| formula | symmetry | case | method | remark | net spin magnetic moment per cell [Bohr magnetons] | highest spin magnetic moment among all atomic sites [Bohr magnetons] |
|---|---|---|---|---|---|---|
| monoclinic Y2Sc3AlN6 | C2/m | neutral nitrogen self-interstitial (N_{i}), 36-atom cell | PBE | doubtful | 1 | 0.143 |
| orthorhombic Sr2PdO3 | Immm | nitrogen-for-oxygen substitution (N_{O}) (next to 1 Pd), 1 in 15 | r2SCAN | - | 1 | 0.478 |
| orthorhombic HfZrTi2O8 | Cmm2 | bismuth-for-hafnium substitution (Bi_{Hf}), 1 in 4 | r2SCAN | - | 1 | 0.116 |
| Na3Ag2F5 | Immm | O substituting for F (site 1 of 3), 20% O | AM05 | doubtful | 0.447 | 0.309 |
| InGaTe2 | P-6m2 | Pb substituting for Ga, 12.5% Pb | PBE0 | doubtful | 0.000 | 0.000 |
| gahnite (zinc aluminate) | - | neutral zinc on the aluminum site (Zn_{Al}), 28-atom cell | PBEsol | doubtful: the moment doesn't fit the electron count, so bands are partly filled on this k-mesh | 0.870 | 0.118 |
| InSbSe3 | - | phosphorus-for-selenium substitution (P_{Se}) (next to 3 Sb) in a sheet, 8.33% P | PBE | doubtful: the moment doesn't fit the electron count, so bands are partly filled on this k-mesh | 0.572 | 0.065 |
| AlBN2 | Cm | S substituting for N (site 5 of 6), 1 in 18 | LDA | doubtful | 0.003 | 0.000 |
| GeSi5N8 | I-4 | Bi substituting for Si (site 2 of 2), 1 in 20 | r2SCAN | - | 1 | 0.142 |
| monoclinic Mg2C2O3S3 | C2 | nitrogen-for-oxygen substitution (N_{O}) (3-fold site), 1 in 9 | LDA | - | 1 | 0.446 |
| monoclinic Ge2SSe3 | C2 | gallium-for-germanium substitution (Ga_{Ge}) (next to 2 S and 2 Se), 1 in 12 | AM05 | doubtful: the moment doesn't fit the electron count, so bands are partly filled on this k-mesh | 0.754 | 0.078 |
| AlCl3 | - | Se substituting for Cl in a sheet, under +1% of biaxial strain in its plane, 16.7% Se | PBEsol | - | 1 | 0.519 |
| α-cristobalite germanium dioxide | - | nitrogen-for-oxygen substitution (N_{O}), 1 in 16 | PBE | - | 1 | 0.971 |
| Al8As7Sb | Pm | neutral H interstitial, 32-atom cell | r2SCAN | doubtful | 0.331 | 0.043 |
| trigonal Ga4TeSe2S | P3m1 | antimony-for-selenium substitution (Sb_{Se}) (site 1 of 2), 1 in 8 | r²SCAN+D3(BJ) | doubtful | 0.110 | 0.024 |
| MnP2GeSe6 | - | neutral vacant selenium site (Vac_{Se}) in a sheet, 30-atom cell | PBE | - | 15 | 4.621 |